r2SCAN+rVV10 gives the band of the Si-O stretch of OH bonded to Si (mixed with the bend of OH bonded to Si; motion of the slab's own bonds; the lower in wavenumber of 2 such; one mode per cell) at the reacting site after the step O-H* + MoOCl4 → O-MoOCl3* + HCl on hydroxylated α-cristobalite SiO₂(101) (single silanols, 4.9 OH/nm²) (cell area 1.6 nm²) (remark: the product may have lower forms) an average bond length for the stretching mode of 1.633 Å and a Cartesian IFC between the bonded atoms in the bond direction of 25.4 eV/Å².
ωB97X-D3(BJ) gives gaseous C(OH) (name: hydroxocarbon) a r(C-O) of 1.273 Å.
r2SCAN+rVV10 gives polar orthorhombic (Pca21) HfO2 with Zr on 75% of the cation sites, with the dopants filling adjacent cation planes in turn, normal to the polar phase's a axis (stress-free, Zr24Hf8O64 cell, single domain, axis 1 the long one and 3 along the polarization as counted from fluorite) (remark: not checked against measurements) a piezo coefficient d33 of -2.5 pm/V, a piezo coefficient d31 of -2.4 pm/V, a piezo coefficient d32 of -2.8 pm/V, a piezo coefficient d15 of -2.7 pm/V, a piezo coefficient d24 of 7.7 pm/V and a d33,f of a substrate-clamped film along the c axis of -4.18 pm/V.
rev-vdW-DF2 gives MoOI* dissociation to MoI* + O* at the (111) surface of molybdenum (remark: this method puts whole depositions too far uphill) an energy of reaction with all species adsorbed separately of 0.25 eV.
transition-state theory on PBEsol gives a Ru monomer on Rh(110) (remark: the same calculation in r2SCAN+rVV10 missed its lab check on barriers; functionals disagree on its spin; the prefactor is assumed, and may be tenfold off) a surface exchange rate per path for the adatom at 25 °C of 1.3 s⁻¹, a surface exchange rate per path for the adatom at 100 °C of 340 s⁻¹, a surface exchange rate per path for the adatom at 250 °C of 190000 s⁻¹ and a surface exchange rate per path for the adatom at 400 °C of 6.4e+06 s⁻¹.
r2SCAN+rVV10//rev-vdW-DF2 predicts that BN adsorbed on Ir(111) (remark: the same calculation in rev-vdW-DF2 missed its lab check) has a formation energy w.r.t. BH₃(g) + NH₃(g) + H₂(g) of -0.64 eV.
ωB97M-V/C-PCM//B3LYP-D4 gives HF₂⁻-induced Si–Si cleavage of Si(OH)₃-SiH₃ in water (cluster model for Si) (2 added explicit waters, c(etchant) = 1 mol/L, along the associative path) (remark: this method missed its lab check; the change with temperature is unreliable) a log10 of the pseudo-first-order Eyring rate constant per bond in s⁻¹ at 80 °C and 1 mol/L etchant of 5.0.
RPA+rSE@PBEsol//r2SCAN+rVV10 gives acetylacetone (enol) adsorbed on fluorinated monoclinic HfO2(-111), with 18.3 F per nm² (coverage 0.76 per nm², intact) (remark: not checked against measurements; the surface is metastable, as it has a lower form; a bond of the surface opens) an adsorption energy E_ads (negative = exothermic) of -1.38 eV.